Calculated properties

Task: estimate the r2SCAN result for orthorhombic La-Pt-Al compound La₂Pt₂Al in Immm.
Answer: heat of formation -1.1 eV atom⁻¹

Task: estimate the r2SCAN+rVV10 result for monoclinic thallium magnesium telluride Tl₂Mg₃Te₄ in Pm.
Answer: atomic volume 34 A^3/atom

Task: estimate the r2SCAN+rVV10, for the best-conducting or the mean polarisation result for Ta₂AlC MAX phase in P6₃/mmc (wavelength: 633, thickness: 10).
Answer: first plasmon energy Ep (best-conducting or mean polarisation) 21.45 eV

Q: What does HSE06 give for PtHfO4 in Cmmm?
A: The calculated Eg is 2.2 eV.

Q: What does a learned potential, Reuss's bound at 300 K, on a structure that the potential relaxed and DFT didn't give for tetragonal Ir₅Zn₂B₂As in P4/mbm?
A: The KR (300 K, MLIP) is 239.1 GPa.

Q: What does HSE06 give for trigonal lithium calcium sulfide Li₂CaS₂ in P-3m1?
A: The calculated Eg is 4.4 eV.

Task: estimate the PBE result for CoNiCuAl3 in P2/m.
Answer: heat of formation -0.4 eV atom⁻¹

Q: What does r2SCAN give for hexagonal nickel hydride NiH in P6₃mc?
A: The heat of formation is 0.0 eV atom⁻¹.
As measured, NiH (Fm-3m) has a formation enthalpy of -4.4 kJ/mol.

Q: What does r2SCAN give for CdS in Pm-3n?
A: The conduction-band density of states effective mass is 0.20 m_0, the electron effective mass in the lightest direction is 0.21 m_0, the maximum directional electron effective mass is 0.21 m_0, the energy separation to the next conduction band at the CBM is 2.06 eV, the m*_DOS,h is 2.81 m_0 and the hole effective mass in the lightest direction is 0.78 m_0.
In experiments on CdS (P63mc), the electron mass is 0.2 m_e (300 K) and the hole mass is 0.8 m_e (300 K).

Task: estimate the HSE06 result for α-BaZn₂P₂.
Answer: calculated Eg^dir 0.90 eV

Task: estimate the r2SCAN result for Au5Cd8O2 in I4/mmm.
Answer: heat of formation -0.4 eV atom⁻¹

Task: estimate the r2SCAN with the coupling to phonons result for rhombohedral thallium selenide TlSe in R-3m.
Answer: r2SCAN Sommerfeld coefficient 1.04 mJ/(mol K²)

Task: estimate the r2SCAN result for rhombohedral calcium cadmium titanium oxide CaCdTi₂O₆ in R3.
Answer: highest Γ-point phonon frequency without LO–TO splitting 812 1/cm, wavenumber of the most intense Raman band in the 120–400 cm⁻¹ region 265 1/cm, differential Raman cross-section per unit volume of the most intense peak between 120 and 400 cm⁻¹ 1887.1 10⁻⁹ per cm and steradian, combined scattering efficiency of all Raman peaks from 120 to 400 cm⁻¹ (longitudinal optical phonons omitted) 4525.4 10⁻⁹ per cm and steradian and peak area of the strongest Raman mode in the 120–400 cm⁻¹ region normalized to the area of the entire spectrum 29 %

Task: estimate the r2SCAN result for rhombohedral lanthanum bismuth manganese oxide LaBiMn₂O₆ in R3.
Answer: density ρ 7.62 g/cm3, energy above the convex hull of competing phases 27 meV atom⁻¹ and cohesive energy (E_coh) 5.31 eV atom⁻¹

Task: estimate the r2SCAN result for HfZnGeSi in P4/nmm.
Answer: heat of formation -0.4 eV atom⁻¹

Q: What does r2SCAN+rVV10 give for Li2CN2 in I4/mmm?
A: The wavenumber of the softest optical phonon is 290 1/cm, the maximum zone-center phonon frequency with LO-TO splitting is 2217 1/cm and the total hyperbolic bandwidth is 292 1/cm.

Q: What does r2SCAN+rVV10 give for NiAs-type TiSb?
A: The density ρ is 6.46 g/cm3, the energy above the convex hull of competing phases is -35 meV atom⁻¹, the cohesive energy (E_coh) is 4.43 eV atom⁻¹ and the electronic DOS g(EF) is 0.83 per eV per atom.

Q: What does r2SCAN+rVV10 give for trigonal SbTe in P-3m1?
A: The magnetic moment per atom is 0.0 μB/atom.

Task: estimate the r2SCAN result for rhombohedral GeS in R3m.
Answer: density ρ 3.33 g/cm3, energy above the convex hull of competing phases 97 meV atom⁻¹ and cohesive energy (E_coh) 3.62 eV atom⁻¹
Measurements on GeS (Pnma) find a cohesive energy of 715 kJ/mol (heats of formation). Measurements on GeS (amorphous) find a density of 3.31 g/cm³ (freshly precipitated powder).

Task: estimate the r2SCAN result for tetragonal LiMgPO₄ in I-4.
Answer: heat of formation -2.7 eV atom⁻¹

Task: estimate the PBEsol result for hexagonal Sr-Au-Zn compound SrAuZn in P-6m2.
Answer: density ρ 7.99 g/cm3 and electronic DOS g(EF) 0.53 per eV per atom

Q: What does r2SCAN give for rhombohedral Li-Ca-Al compound LiCa₂Al₃ in R-3m?
A: The α_sol (flat surface) is 34 %, the −ε′/ε″ (250 nm) is 0.87, the optical reflectance for 250 nm light is 57 % and the visible light transmittance of a film 10 nm thick is 36 %.

Q: What does r2SCAN, of the electrons alone, at long wavelengths give for K3Be2(N3)N2 in Aea2?
A: The refraction index is 1.849 and the birefringence Δn is 0.233.

Q: What does r2SCAN+rVV10 give for cubic Cs₆OTe₂ in Fm-3m?
A: The heat of formation is -1.3 eV atom⁻¹.